Computed values

With r2SCAN, we obtain for Al2SeO6 in P4_2/mnm a volume of 8.9 Å³ per atom.